| Compound | System | Method | Remark | Result |
|---|---|---|---|---|
| hydroxylated α-Al2O3(1-102), with 4.1 terminal OH and 4.1 bridging OH per nm² | ordered monolayer of the silanetriol C18H40O3Si (O-H* + R-Si(OH)3 → O-Si(OH)2R* + H2O, R = octadecyl), 4.11 molecules per nm², 1 per cell | optB88-vdW on rev-vdW-DF2 geometries | this kind of calculation missed its lab check; such changes were mostly too negative; the silanes aren't cross-linked | change in work function on coating (the step in the vacuum level, with no band bending) -0.14 eV |
| bare Au(111) surface | ordered monolayer of the alkyne C14H26 (R-C≡CH → RCC* + ½ H2, R = dodecyl), areal density 3.92 nm⁻², 2-molecule supercell | BEEF-vdW on rev-vdW-DF2 geometries | this kind of calculation missed its lab check; such changes were mostly too negative; without the herringbone reconstruction | change in work function on coating -1.76 eV |
| bare anatase TiO2(101) slab | ordered monolayer of the carboxylic acid C12H24O3 (R-COOH → RCOO* + H*, R = 11-hydroxyundecyl, H* on a surface anion), areal density 5.17 nm⁻², 2-molecule supercell | r2SCAN+rVV10 on rev-vdW-DF2 geometries | this kind of calculation missed its lab check; such changes were mostly too negative | change in work function on coating (the step in the vacuum level, with no band bending) -0.06 eV |
| adsorbate-free monoclinic ZrO2(001) surface | ordered monolayer of the thiol C6H6S (R-SH → RS* + H*, R = phenyl, H* on a surface anion), areal density 2.48 nm⁻², 2-molecule supercell | r2SCAN+rVV10 on rev-vdW-DF2 geometries | this kind of calculation missed its lab check; such changes were mostly too negative; the surface may rebuild to a lower form | change in work function on coating (the step in the vacuum level, with no band bending) -0.70 eV |
| bare Ta(110) surface | ordered monolayer of the phosphonic acid C7H9O3P (R-PO(OH)2 → RPO3H* + ½ H2, R = benzyl), areal density 3.72 nm⁻², 2-molecule supercell | r2SCAN+rVV10 on rev-vdW-DF2 geometries | this kind of calculation missed its lab check; such changes were mostly too negative | change in work function on coating -2.39 eV |
| bare Ir(111) | ordered monolayer of the carboxylic acid C12H24O3 (R-COOH → RCOO* + ½ H2, R = 11-hydroxyundecyl), 3.93 molecules per nm², 1 per cell | optB88-vdW on rev-vdW-DF2 geometries | this kind of calculation missed its lab check; such changes were mostly too negative; noisy by about 0.05 eV | change in work function on coating -3.07 eV |
| bare rutile SnO2(110) | ordered monolayer of the sulfonic acid C12H26O3S (R-SO3H → RSO3* + H*, R = dodecyl, H* on a surface anion), areal density 4.66 nm⁻², 2-molecule supercell | r2SCAN+rVV10 on rev-vdW-DF2 geometries | this kind of calculation missed its lab check; sensitive to the slab's thickness; such changes were mostly too negative; not every molecule is bonded to the surface | change in work function on coating (the step in the vacuum level, with no band bending) -1.26 eV |
| clean (100) facet of MgO | ordered monolayer of the carboxylic acid C9H18O2 (R-COOH → RCOO* + H*, R = octyl, H* on a surface anion), areal density 3.25 nm⁻², 2-molecule supercell | rev-vdW-DF2 | this kind of calculation missed its lab check; such changes were mostly too negative | change in work function on coating (the step in the vacuum level, with no band bending) 0.69 eV |